First-principles data

a test of r2SCAN+U's magnetic order (no splitting calculated) predicts that CsCeCl₃ [Pnma] (remark: not an altermagnet) has a HSE06 mean altermagnetic band splitting of 0.000 eV.

DFT (r2SCAN) gives η-Nb₃Fe₃N [Fd3̄m] a magnetization M of 1.00 μB/atom.

DFT (r2SCAN) gives Cu2CdSiTeSe3 [Cm] a magnetization M of 0.00 μB/atom.

r2SCAN+rVV10 predicts that Ag₃RuCl₆ [P6₃/m] has a cell volume per atom of 21.4 A^3/atom.

DFT (r2SCAN) gives ScGaSiO5 [P-1] an enthalpy of formation of -2.95 eV/atom.

r2SCAN+U gives La2VO5 [P21/m] a volumetric mass density of 5.54 g/cm3 and an energy above the convex hull of competing phases of 41 meV/atom.

DFT (r2SCAN) gives BaCuN [Pnma] (non-spin-polarized) a volumetric mass density of 5.69 g/cm3 and an E_coh of 4.06 eV/atom.

r2SCAN+rVV10 gives RuAu₃P₃ [Pmn2₁] a theoretical band gap of 0.00 eV.

DFT (r2SCAN) predicts that CaTi5Ag [C2/m] has a cell volume per atom of 20.0 A^3/atom.

r2SCAN+rVV10 predicts that Ti2TaS5 [Cmcm] has a theoretical band gap of 0.00 eV.

DFT (r2SCAN) predicts that MgReN3 [C2/c] has a magnetization M of 0.00 μB/atom.

DFT (r2SCAN) gives VS [P6₃/mmc] a theoretical lowest direct bandgap of 1.25 eV.